Calculated properties

r²SCAN gives Ge migration by the vacancy mechanism in diamond cubic Si (Fd-3m) (path: the lowest for long-range travel, on Si's site, paired with a vacancy of Si, charge 0) (remark: a rival form or path lies close; this method missed its lab check) a migration volume (positive if pressure raises the barrier) of -5.0 Å³, a slope of the migration barrier with tensile biaxial strain in the (001) plane of 38 meV/%, a slope of the migration barrier with tensile strain under uniaxial stress along [110] (minimum over orientations) of -45 meV/% and a slope of the migration barrier with tensile strain under uniaxial stress along [110] (maximum over orientations) of 81 meV/%. r²SCAN gives F(i) migration in MnP-type NiSi (path: the lowest for long-range travel along one line) (remark: a rival form or path lies close; not checked against measurements) a migration volume (positive if pressure raises the barrier) of -2.6 Å³, a slope of the migration barrier with tensile biaxial strain in the (001) plane of 14 meV/% and a slope of the migration barrier with tensile strain under uniaxial stress along [100] of 18 meV/%.